DFT results

| Compound | Space group | System | Functional | Remark | Mean outward shift of the defect site's first shell of neighbours [Å] | Largest shift of a host atom [Å] |
|---|---|---|---|---|---|---|
| SSeZn$_2$ | P3m1 | neutral selenium-on-sulfur antisite (Se$_{S}$) (site 2 of 3), 48-atom cell | DFT (PBEsol) | - | 0.081 | 0.103 |
| CCoO$_3$ | R$\bar{3}$c | neutral missing carbon atom (v$_{C}$), 30-atom cell | DFT (PBEsol) | not the ground state | 0.397 | 0.410 |
| Ag$_2$GaInSe$_4$ | C2 | neutral missing gallium atom (v$_{Ga}$), under +2.4% of biaxial strain in the (110) plane, 32-atom cell | DFT (PBEsol) | - | -0.092 | 0.210 |
| Ge$_3$O$_8$Si | C2/m | neutral missing germanium atom (v$_{Ge}$) (site 1 of 2), 48-atom cell | r2SCAN meta-GGA | - | 0.075 | 0.260 |
| AlBMo MAB phase | - | neutral missing molybdenum atom (v$_{Mo}$), 30-atom cell | r2SCAN meta-GGA | - | -0.042 | 0.185 |
| CMo$_3$N$_3$Ti | P3m1 | neutral missing molybdenum atom (v$_{Mo}$) (site 3 of 3), 32-atom cell | DFT (PBEsol) | - | 0.017 | 0.074 |
| Pb$_5$S$_4$Se | C2/m | neutral missing sulfur atom (v$_{S}$) (site 2 of 2), 30-atom cell | DFT (PBEsol) | - | -0.070 | 0.085 |
| C$_3$GeSi$_3$Sn | P3m1 | neutral tin-on-germanium antisite (Sn$_{Ge}$), 32-atom cell | r2SCAN meta-GGA | - | 0.353 | 0.470 |
| Mg4SnGeSi2N8 | P1 | neutral Ge-on-Si antisite (site 1 of 2), 32-atom cell | DFT (PBEsol) | - | 0.097 | 0.110 |
| fcc Ti | - | neutral vacancy (v$_{Ti}$), 27-atom cell | r2SCAN meta-GGA | - | 0.062 | 0.062 |
| GeSi$_3$Ti$_4$ | Fmmm | neutral missing silicon atom (v$_{Si}$) (next to 4 Si and 8 Ti), 32-atom cell | DFT (PBE) | - | -0.020 | 0.068 |
| AsGa$_2$Sb | Pmm2 | neutral antimony-on-arsenic antisite (Sb$_{As}$) (site 2 of 2), 24-atom cell | DFT (PBE) | - | 0.122 | 0.133 |
| BiSb$_3$Te$_6$ | Cm | neutral missing antimony atom (v$_{Sb}$) (site 2 of 3), 30-atom cell | PBE+D3(BJ) | - | -0.063 | 0.149 |
| CdHgTe2 | Cm | neutral Te vacancy (site 6 of 6), 36-atom cell | r2SCAN meta-GGA | - | -0.223 | 2.364 |
| HgS$_3$SeZn$_3$ | P3m1 | neutral sulfur-on-selenium antisite (S$_{Se}$), 32-atom cell | DFT (PBEsol) | - | -0.081 | 0.101 |
| Li$_2$NbO$_6$Ta | R3 | neutral niobium-on-tantalum antisite (Nb$_{Ta}$), 40-atom cell | DFT (PBE) | - | 0.004 | 0.023 |